Task: estimate the GAM result for tetragonal Cu3 Pd5 [P4/mmm].
Answer: near-Fermi-level density of states (DOS, window half-width ≈ 0.2 eV) 1.030 states/eV per atom

Q: What does PET-OMat-S (machine-learned potential) give for LaNiGa3 [I4mm]?
A: The volume per atom is 19.1 Å3/atom.

Q: What does optB88-vdW give for cubic In1 Mg1 Ni1 Pt1 [F-43m] (uniaxial strain ∥ [111]: +1%)?
A: The volume per atom is 16.3 Å3/atom.

Q: What does DFT-r2SCAN give for TiSn3S7Se [R3m] (-1% uniaxial strain along [0001]) (remark: doubtful)?
A: The directionally averaged hole effective mass (harmonic mean) is 0.920 m0.

Q: What does DFT-r2SCAN give for rhombohedral As3 B7 Sb4 [R3] ((0001) biaxial strain, ε$_∥$ = -3.6%, ε$_⊥$ = 0) (remark: doubtful: two programs disagree under PBEsol)?
A: The elastic strain energy is 45.97 meV atom⁻¹.

Task: estimate the DFT-PBEsol result for Zr3Ni3Ge2Si [P-62m].
Answer: ΔH$_f$ -0.85 eV per atom

Task: estimate the PBEsol+D3(BJ) result for rhombohedral Hg1 Mg1 S2 [R3m].
Answer: volume per atom 23.3 Å3/atom

Q: What does DFT-r2SCAN give for monoclinic Fe2 Ni7 Pt3 [C2/m]?
A: The total magnetic moment per atom is 1.10 Bohr magnetons per atom.

Task: estimate the DFT-HSE06 result for hexagonal Hg3 Pt2 Y3 [P-62m] (remark: doubtful: it includes the strain energy of another functional's geometry).
Answer: ΔH$_f$ -0.97 eV per atom

Task: estimate the PBEsol+DMFT result for Ni6Au2Sn4BiSb [P1].
Answer: largest persistent d-electron local moment in the paramagnet 0.060 Bohr magnetons, instantaneous d-shell moment (maximum over sites) 0.968 Bohr magnetons and quasiparticle mass renormalization 1.220

Q: What does DFT-HSE06 give for cubic Ba2 Ni1 O6 U1 [Fm-3m] (remark: doubtful)?
A: The directionally averaged hole effective mass (harmonic mean) is 1.176 m0.

Task: estimate the DFT-PBEsol result for cubic Ir2 Mn1 Sn1 [Fm-3m] (remark: doubtful: the cell is unstable against strain in DFT).
Answer: elastic stiffness c11 177.4 GPa, elastic stiffness c12 254.3 GPa and elastic stiffness c44 117.2 GPa

Q: What does r²SCAN+D3(BJ) give for monoclinic C$_5$H$_5$I$_3$Zr [P2$_1$/m] (under an applied pressure of 1.5 GPa)?
A: The calculated band gap E$_g$ is 2.46 eV.

Q: What does DFT-HSE06 give for Ni12AlAgCu2 [P-1] (-1.5% biaxial strain in the (010) plane)?
A: The calculated band gap E$_g$ is 0.00 eV.

Q: What does MACE-MPA-0 (machine-learned potential) give for TiNi4Ga3 [I4/mmm]?
A: The volume per atom is 12.6 Å3/atom.

Task: estimate the DFT-r2SCAN result for triclinic C$_{18}$H$_{16}$N$_2$O$_4$ [P-1] (under biaxial strain of -1% in the (100) plane) (remark: doubtful).
Answer: directionally averaged hole effective mass (harmonic mean) 4.740 m0

Q: What does r²SCAN+D3(BJ) give for monoclinic Bi3 Sb1 Se2 Te4 [Pm] ((010) biaxial strain, ε$_∥$ = +2%, ε$_⊥$ = 0)?
A: The elastic strain energy is 5.104 meV atom⁻¹ and the mean in-plane normal stress in the tension-positive convention is 1.189 GPa.

Q: What does PET-OMAD-S (machine-learned potential) give for tetragonal Mo5 Nb3 [P4/mmm]?
A: The ΔH$_f$ is -0.11 eV per atom.

Q: What does DFT (LDA) give for triclinic C$_{10}$H$_{18}$Br$_2$N$_4$Te$_2$Sn [P-1]?
A: The calculated band gap E$_g$ is 2.72 eV.

Q: What does DFT-r2SCAN give for Cs2AuAs [Cmcm]?
A: The bulk elastic modulus is 18 GPa.

Q: What does DFT-PBEsol give for hexagonal As1 Fe1 Ni1 [P-62m] (collinear up-up-down state)?
A: The mean nearest-neighbor separation is 2.313 Å.

Task: estimate the MGGAC result for monoclinic Se3 Te2 [Cc].
Answer: electron effective mass m* 0.48 m0

Q: What does MS1 give for Sn4B2TeSe [P-6m2]?
A: The volume per atom is 20.5 Å3/atom.

Q: What does r²SCAN+D3(BJ) give for orthorhombic I3 O1 P1 [Pmn2$_1$]?
A: The electron effective mass m* is 2.06 m0.